Calculated properties

HSE06 gives BeB2S4 [I-4, tetragonal] (temperature: 300, grain: 20) a c-axis κl at T = 300 K obtained by solving the BTE at the HSE06 level of 77.12 W/(m K).